Simulation summary

reaction Ru(Me-amd)2(CO)2* + O* → Ru(Me-amd)2(CO)* + CO2* on Ru(10-15), Me-amd: N,N'-dimethylacetamidinate by harmonic transition-state theory on optB88-vdW//rev-vdW-DF2 (remark: the same calculation in rev-vdW-DF2 missed its lab check on barriers; only an estimate, as no saddle converged) => log10 of the forward rate coefficient in s⁻¹ per surface site at 200 °C, for unit coverages of the reactants -7.1, log10 of the forward rate coefficient in s⁻¹ per surface site at 300 °C, for unit coverages of the reactants -3.4, log10 of the forward rate coefficient in s⁻¹ per surface site at 400 °C, for unit coverages of the reactants -0.8, log10(k_rev/s⁻¹) at 300 °C, per site at unit coverages -5.7
reaction Mo((CH3)3CN)2(N(CH3)2)2* → Mo((CH3)3CN)2(N(CH3)2)* + N(CH3)2* on Mo(110) precovered with 4.6 O per nm², 1.75 nm² cell by harmonic transition-state theory on r2SCAN+rVV10//rev-vdW-DF2 (remark: the same calculation in rev-vdW-DF2 missed its lab check on clean surfaces' barriers; may be too fast, as any rise to the separated fragments isn't counted) => log10 of the forward rate constant in s⁻¹ at 200 °C 7.0, log10 of the forward rate constant in s⁻¹ at 300 °C 8.1, log10 of the forward rate constant in s⁻¹ at 400 °C 8.9, log10(reaction probability per collision from the gas) at 300 °C, site blocking by the layer ignored 0.0
the reaction CH2CHCHCH* → CH2CHCHC* + H* on Rh(111) by harmonic transition-state theory on optB88-vdW//rev-vdW-DF2 (remark: the same calculation in rev-vdW-DF2 missed its lab check on barriers) => log10 of the forward rate constant in s⁻¹ at 200 °C 9.2, log10 of the forward rate constant in s⁻¹ at 300 °C 9.9, log10 of the forward rate constant in s⁻¹ at 400 °C 10.4, log10(k_rev/s⁻¹) at 300 °C, per site at unit coverages 8.2
BH2OC(CF3)(CHC(CF3)(O))* → hfac* + BH2* on Ir(211), hfac: hexafluoroacetylacetonate by harmonic transition-state theory on rev-vdW-DF2 (remark: this method missed its lab check on barriers; a bond is so stretched that an adsorbate may be little more than its pieces; a lower path, on which other bonds change too, may exist; the barrier may be far too high, as the path may not begin at the reactant's lowest pose; further bonds break past the saddle) => log10 of the forward rate constant in s⁻¹ at 200 °C 4.7, log10 of the forward rate constant in s⁻¹ at 300 °C 6.2, log10 of the forward rate constant in s⁻¹ at 400 °C 7.1